First-principles data

1. CrCu8 (I4/mmm), (110) facet, 10.8 Å thick layer: r2SCAN+rVV10 near-Fermi-level density of states (DOS, window half-width ≈ 0.2 eV) 0.353 states/eV per atom, degree of spin polarisation around E_F -3.33 %
2. C14 Laves phase CaCd2, (10-10) facet, 5.1 Å thick layer: DFT-r2SCAN (remark: doubtful) near-Fermi-level density of states (DOS, window half-width ≈ 0.2 eV) 0.701 states/eV per atom
3. HfTiNi2 (R-3m), (11-20) surface, 8.3 Å film: DFT-r2SCAN near-Fermi-level density of states (DOS, window half-width ≈ 0.2 eV) 0.785 states/eV per atom
4. Ta4NbC5, (001)-cut slab, ~9 Å thick, outermost Ta replaced by Ti: DFT-r2SCAN near-Fermi-level density of states (DOS, window half-width ≈ 0.2 eV) 0.190 states/eV per atom
5. HfTi4C5 (I4/mmm), (110) facet, 4.4 Å thick layer: r2SCAN+rVV10 (remark: doubtful) near-Fermi-level density of states (DOS, window half-width ≈ 0.2 eV) 0.137 states/eV per atom
6. Ta2NbWC3 (R3m), (11-20) facet, 7.7 Å thick layer: DFT-HSE06 near-Fermi-level density of states (DOS, window half-width ≈ 0.2 eV) 0.448 states/eV per atom
7. La2Pd2Au3 (C2/m), (001) facet, 6.7 Å thick layer: r2SCAN+SOC (remark: doubtful) near-Fermi-level density of states (DOS, window half-width ≈ 0.2 eV) 0.749 states/eV per atom
8. Fe3Co4, (001)-cut slab, parent-cubic {100} orientation, thickness of about 10 Å, with replacement of the outermost cobalt by manganese: HISS near-Fermi-level density of states (DOS, window half-width ≈ 0.2 eV) 0.223 states/eV per atom, degree of spin polarisation around E_F -5.22 %, largest on-site spin moment 4.090 μB
9. BaRh2Ge2 (I4/mmm), (101) facet, 7.9 Å thick layer: DFT-HSE06 near-Fermi-level density of states (DOS, window half-width ≈ 0.2 eV) 0.477 states/eV per atom
10. Ti3RhZn2 (P4mm), (110) facet, 6.6 Å thick layer: DFT-HSE06 near-Fermi-level density of states (DOS, window half-width ≈ 0.2 eV) 0.678 states/eV per atom
11. NbCoNiAl (F-43m): DFT (LDA) near-Fermi-level density of states (DOS, window half-width ≈ 0.2 eV) 1.166 states/eV per atom, average Fermi velocity 1.898 10⁵ m/s, largest on-site spin moment 0.000 μB
12. Zr3TaSe8 (C2/m), ultrathin sheet, 2-layer stack: HSE06+D3(BJ) near-Fermi-level density of states (DOS, window half-width ≈ 0.2 eV) 0.248 states/eV per atom
13. HfNbCSn, (10-10) film, about 8 Å thick, with Al for the outermost Sn: DFT-r2SCAN near-Fermi-level density of states (DOS, window half-width ≈ 0.2 eV) 0.709 states/eV per atom
14. Ti4C3O (R-3m), (11-20) facet, 4.6 Å thick layer: DFT-PBEsol near-Fermi-level density of states (DOS, window half-width ≈ 0.2 eV) 0.377 states/eV per atom
15. TiCu2Al4 (R3m), (11-20) facet, 4.2 Å thick layer: DFT-HSE06 near-Fermi-level density of states (DOS, window half-width ≈ 0.2 eV) 0.452 states/eV per atom
16. Pd2Te2SeS (P3m1), ultrathin sheet, 2-layer stack: rVV10 near-Fermi-level density of states (DOS, window half-width ≈ 0.2 eV) 0.459 states/eV per atom
17. hexagonal rhodium monoboride: DFT-PBEsol near-Fermi-level density of states (DOS, window half-width ≈ 0.2 eV) 0.131 states/eV per atom
18. BaPdAlSi2 (I-4m2): DFT-HSE06 near-Fermi-level density of states (DOS, window half-width ≈ 0.2 eV) 0.238 states/eV per atom
19. FeIr2Pd (R-3m), (11-20) facet, 6.7 Å thick layer: DFT-PBEsol near-Fermi-level density of states (DOS, window half-width ≈ 0.2 eV) 1.347 states/eV per atom, degree of spin polarisation around E_F 6.62 %, largest on-site spin moment 2.843 μB
20. Hf2TiNi2 (Immm), (001) surface, 8.4 Å film: DFT (LDA) near-Fermi-level density of states (DOS, window half-width ≈ 0.2 eV) 1.426 states/eV per atom
21. BaPt2As2 (I4/mmm), (100) facet, 6.7 Å thick layer: DFT-r2SCAN (remark: doubtful) near-Fermi-level density of states (DOS, window half-width ≈ 0.2 eV) 0.478 states/eV per atom
22. Ta6Nb (R-3), (10-10) facet, 10.6 Å thick layer: DFT-PBEsol near-Fermi-level density of states (DOS, window half-width ≈ 0.2 eV) 1.260 states/eV per atom
23. NbPd8 (I4/mmm): TM near-Fermi-level density of states (DOS, window half-width ≈ 0.2 eV) 0.804 states/eV per atom
24. Sr2Sc2Bi2S (I4/mmm): HISS near-Fermi-level density of states (DOS, window half-width ≈ 0.2 eV) 0.928 states/eV per atom